First-principles data

With r2SCAN with HSE06 band edges, we obtain for Mo on Hf's site in β-HfMo2O8 [C2/c] (remark: further charges may be stable) a N_unpaired (q = +2) of 0.00, a N_unpaired (q = +1) of 1 and a N_unpaired (q = 0) of 2.

With HSE06, we obtain for GdPS (001) [No. 62] (S termination above S and Gd, from the bulk band edges) a CBM depth below vacuum of 4.86 eV.

Calculations on the (1-32) surface of Lu4Zr3O12 [P1] (ending in Lu4Zr3O11 over O, from the bulk band edges) with HSE06 yield a CBM depth below vacuum of 0.66 eV.

With r2SCAN with HSE06 band edges, we obtain for the N(S) defect in AgNiSbS3 [No. 19] (site 4a at 0.16 0.12 0.91, in the growth that favours it most) a formation energy E_f of the defect with charge +1 for a Fermi level at the top of the valence band of 2.83 eV, a formation energy E_f of the defect with charge 0 for a Fermi level at the top of the valence band of 3.46 eV and a formation energy E_f of the defect with charge -1 for a Fermi level at the top of the valence band of 3.76 eV.

Calculations on CePdAs (10-10) [No. 194] (PdAs termination above 2 Ce) with r2SCAN yield a surface energy per unit area of 1.41 J/m².

Calculations on Zr8Si (101) [No. 139] (Zr2Si termination above 3 Zr) with r2SCAN yield an E_vac − EF of 3.61 eV.

Calculations on Heusler Pd2MnAl (100) (2 Pd termination above MnAl and, on the other side, MnAl termination above 2 Pd) with r2SCAN yield a mean surface energy γ of 1.85 J/m² and a mean surface stress (fxx + fyy)/2 (tension positive) of 2.6 N/m.

With r2SCAN with HSE06 band edges, we obtain for the P(Si) defect in chalcopyrite ZnSiP2 a N_unpaired (q = +1) of 0.00 and a N_unpaired (q = 0) of 1.

Calculations on Al on Si's site in Si2ON2 [Cmc21] with DD-RSH-CAM (remark: further charges may be stable) yield an acceptor ionization energy (0/-) of 1.91 eV and a (0/-) CTL below the CBM of 6.22 eV.

Calculations on the (10-14) surface of CaGa2As2O7 [R32] (ending in O over Ga, O and O, from the bulk band edges) with r2SCAN yield an ionization potential (IP) of 6.29 eV.

With HSE06, we obtain for ZnInF3 (021) [No. 63] (F termination above Zn, from the bulk band edges) an ionization potential (IP) of 5.71 eV.

With r2SCAN+rVV10 with HSE06 band edges, we obtain for the Ta(Cu) defect in AgCu2TaSe4 [No. 111] (in the growth that favours it most) a formation energy (EF = Eg/2) of 3.42 eV.

Calculations on a random alloy of In0.375Ga0.625Se [P-6m2] with HSE06 yield a computed band gap with SOC of 1.51 eV and a computed bowing constant of the band gap of 0.21 eV.

With r2SCAN+rVV10 with HSE06 band edges, we obtain for the N(Se) defect in ordered CdTe0.5Se0.5 [No. 115] (in the growth that favours it most) a formation energy E_f of the defect with charge +1 for a Fermi level at the top of the valence band of 3.99 eV, a formation energy E_f of the defect with charge 0 for a Fermi level at the top of the valence band of 3.52 eV and a formation energy E_f of the defect with charge -1 for a Fermi level at the top of the valence band of 3.58 eV.

With r2SCAN+rVV10, we obtain for BiCmI6 [No. 5] an E_exf of 11.1 meV/Å^2, an energy of exfoliation of 69 meV/atom and an exfoliation energy E_exf referenced to a more stable stacking sequence of 11.4 meV/Å^2.

With HSE06, we obtain for KNH2SO3 (010) [No. 57] (2 O termination above 2 H, from the bulk band edges) a CBM depth below vacuum of 1.14 eV.

With r2SCAN+rVV10 with HSE06 band edges, we obtain for the Li(Mg) defect in Er2MgSe4 [No. 227] (remark: further charges may be stable) a N_unpaired (q = 0) of 1 and a N_unpaired (q = -1) of 0.00.

With r2SCAN, we obtain for cubic Laves phase LaMg2 (110) (LaMg termination above Mg) an E_vac − EF of 3.10 eV.

With r2SCAN with HSE06 band edges, we obtain for the Na(i) defect in antifluorite Na2S [No. 225] (in the growth that favours it most) a formation energy (EF = Eg/2) of -0.54 eV.

Calculations on Hf4FeIr3 [No. 139] with r2SCAN yield a formation enthalpy of -0.81 eV atom⁻¹.

Calculations on CrWF6 (10-14) [No. 148] (F termination above F and CrWF2) with r2SCAN+U yield a computed electronic band gap of the surface of 1.68 eV.

With HSE06, we obtain for the (130) surface of SnO [Pmn21] (ending in SnO over SnO, from the bulk band edges) an ionization potential (IP) of 4.86 eV. As measured, SnO (P4/nmm) has an ionisation energy of 4.65 eV (film, p-type, measured in air, photoelectron spectroscopy in air).

With r2SCAN, we obtain for monoclinic Sr2ZnWO6 an E_hull of 0.0 meV/atom, an E_coh per atom of 5.72 eV atom⁻¹, a density of 6.92 g cm⁻³ and a formation energy per atom including spin-orbit coupling of -2.703 eV atom⁻¹.

With r2SCAN, we obtain for the (11-1) surface of SrCa3IrO6 [C2] (ending in Ca2O over O, from the bulk band edges) an ionization potential (IP) of 3.16 eV.

With r2SCAN, we obtain for a randomly mixed alloy of SixTa1−xC (x = 0.967) [No. 216] an energy of mixing of 46.9 meV/atom, an enthalpic interaction parameter of 2.912 eV per shared site, a net spin magnetization of 0.00 μB/atom, a density of 3.59 g cm⁻³ and an excess volume relative to Vegard's law of 0.1 %.

With r2SCAN, we obtain for ZrRh3B (100) [No. 221] (a half layer of ZrRh termination above Rh2B) a directionally averaged tensile surface stress of 3.0 N/m.

With r2SCAN, we obtain for a randomly mixed alloy of (TaxCr1−x)2AlC (x = 0.25) [No. 194] a mean abs. μ_spin in Cr spheres of 1.52 Bohr magnetons and a mean abs. μ_spin in C spheres of 0.07 Bohr magnetons.

With r2SCAN, we obtain for NaTmS2 (0001) [No. 166] (a half layer of Na termination above S, from the bulk band edges) (remark: 4f levels left out) an ionization potential (IP) of 3.26 eV.

Calculations on the (001) surface plane of foordite (SnNb2O6) (O termination above O and O) with r2SCAN yield a surface energy per unit area of 0.79 J/m².

Calculations on a neutral B vacancy in RuB [P-6m2] (B-rich) with r2SCAN yield a formation energy of the unrelaxed defect of 1.91 eV and a ΔM_net of 0.0 Bohr magnetons.

Calculations on the (110) surface of Ba7SrTi8O24 [I4mm] (ending in half a plane of O over Ba3SrTi4O4 and, on the other side, ending in half a plane of O over Ba4Ti4O4) with r2SCAN yield a mean surface energy γ of 1.19 J/m², a position of filled surface states above the valence band edge of 0.17 eV and a mean surface stress (fxx + fyy)/2 (tension positive) of 0.0 N/m.

With r2SCAN with HSE06 band edges, we obtain for the O(i) defect in Ag2Ti4O9 [No. 12] (remark: further charges may be stable) a N_unpaired (q = +1) of 1, a N_unpaired (q = 0) of 0.00 and a N_unpaired (q = -2) of 0.00.